Calculated properties

Task: estimate the r2SCAN meta-GGA result for an N vacancy with 2 H atoms added near the interface between Si3N4 and Si(001) (at a depth of 3.7 Å in amorphous Si3N4 from interface 1) (remark: one site in one model; the defect moves or rebonds away from this site; not checked against measurements).
Answer: binding energy of 2 H relative to free atoms (positive = bound), in charge state -1 before and after 5.21 eV and binding energy relative to 2 atomic H (positive if bound), E_F = E_VBM + E_g of Si 5.21 eV

Q: What does HSE06 hybrid DFT give for an O vacancy with added 2 H near the interface of SiO2 on the polar faces of 4H-SiC (model 3) (0.8 Å inside the amorphous SiO2 layer from interface 1, which it forms with the Si face ((0001)) of 4H-SiC) (remark: one site in one model; not checked against measurements)?
A: The binding energy of 2 H relative to free atoms (positive = bound), in charge state +2 before and after is 7.10 eV, the binding energy of 2 H relative to free atoms (positive = bound), in charge state +1 before and after is 6.36 eV, the binding energy of 2 H relative to free atoms (positive = bound), in charge state 0 before and after is 4.91 eV, the binding energy (positive if bound) relative to 2 free H atoms (Fermi level at the VBM of 4H-SiC) is 6.65 eV, the binding energy (positive if bound) relative to 2 free H atoms (Fermi level at mid-gap of 4H-SiC) is 4.91 eV and the binding energy (positive if bound) relative to 2 free H atoms (Fermi level at the CBM of 4H-SiC) is 4.91 eV.

Task: estimate the HISS result for a V_O–2H complex near the a-HfO2/monolayer MoS2 interface (at a depth of 1.1 Å in amorphous HfO2 from interface 1) (remark: one site in one model; the defect moves or rebonds away from this site; a lower structure may be missing; the passivant doesn't stay bonded at the defect; not checked against measurements).
Answer: binding energy (positive if bound) relative to 2 free H atoms (Fermi level at the VBM of monolayer MoS2) 8.78 eV, binding energy (positive if bound) relative to 2 free H atoms (Fermi level at mid-gap of monolayer MoS2) 6.64 eV and binding energy (positive if bound) relative to 2 free H atoms (Fermi level at the CBM of monolayer MoS2) 4.50 eV

Task: estimate the r2SCAN meta-GGA result for defect complex V_O + 2 H near the heterointerface of an amorphous La2O3 film on amorphous HfO2 (at a depth of 0.5 Å in amorphous HfO2 from interface 1) (remark: one site in one model; a lower structure may be missing; includes a wider rearrangement of the stack; not checked against measurements).
Answer: binding energy of 2 H relative to free atoms (positive = bound), in charge state +2 before and after 5.62 eV and binding energy of 2 H relative to free atoms (positive = bound), with the Fermi level at midgap of amorphous La2O3 5.62 eV

Task: estimate the HISS result for an O vacancy with added 2 H near the interface of Hf0.5Zr0.5O2/SiO2 on Si(001) (0.1 Å into amorphous Hf0.5Zr0.5O2 from interface 2, the first SiO2/Hf0.5Zr0.5O2 interface) (remark: one site in one model; includes a wider rearrangement of the stack; not checked against measurements).
Answer: binding energy of 2 H relative to free atoms (positive = bound), in charge state 0 before and after 5.83 eV and binding energy relative to 2 atomic H (positive if bound), E_F = E_VBM + E_g of Si 5.83 eV

Task: estimate the r2SCAN meta-GGA result for an O vacancy with added 2 H near the interface of SiO2 on the polar faces of GaN (2.5 Å into the amorphous SiO2 from interface 1, the Ga face, (0001), of GaN against SiO2) (remark: one site in one model; the defect moves or rebonds away from this site; not checked against measurements).
Answer: binding energy of 2 H relative to free atoms (positive = bound), in charge state +2 before and after 5.81 eV and dissociation energy into 2 free H atoms, Fermi level at midgap of GaN 5.61 eV

Q: What does r2SCAN meta-GGA give for defect complex V_O + 2 H near the heterointerface of an amorphous SiO2 film on amorphous InGaZnO4 (at a depth of 5.6 Å in amorphous SiO2 from interface 2) (remark: one site in one model; not checked against measurements)?
A: The binding energy of 2 H relative to free atoms (positive = bound), in charge state +2 before and after is 4.13 eV and the binding energy of 2 H relative to free atoms (positive = bound), in charge state 0 before and after is 5.29 eV.

Task: estimate the HISS result for the V_N + 2H defect close to the interface of Si3N4 on the polar faces of Al0.25Ga0.75N (1.4 Å inside Al0.25Ga0.75N from interface 1, where its (0001) metal face meets Si3N4) (remark: one site in one model; the passivant doesn't stay bonded at the defect; its depth differs with its charge; not checked against measurements).
Answer: binding energy of 2 H relative to free atoms (positive = bound), in charge state +3 before and after 7.25 eV, binding energy of 2 H relative to free atoms (positive = bound), in charge state +2 before and after 5.56 eV, binding energy vs. 2 free H atoms (bound if > 0), Fermi energy at the valence-band maximum of Al0.25Ga0.75N 7.25 eV and dissociation energy into 2 free H atoms, Fermi level at midgap of Al0.25Ga0.75N 4.82 eV

Task: estimate the HISS result for an S vacancy with added 2 H near the interface of amorphous HfO2 on monolayer WS2 (1.5 Å into the monolayer WS2 from interface 1) (remark: one site in one model; not checked against measurements).
Answer: binding energy of 2 H relative to free atoms (positive = bound), in charge state -1 before and after 5.00 eV and binding energy of 2 H relative to free atoms (positive = bound), in charge state -2 before and after 4.84 eV

Task: estimate the r2SCAN meta-GGA result for V_Si with 2 H atoms added, near the interface of Si4O5N2 on Si(001) (1.0 Å deep in Si, measured from interface 1) (remark: one site in one model; a nearby site is lower; a lower state of another sort isn't counted; not checked against measurements).
Answer: binding energy of 2 H relative to free atoms (positive = bound), in charge state -1 before and after 5.94 eV and binding energy of 2 H relative to free atoms (positive = bound), in charge state -2 before and after 5.93 eV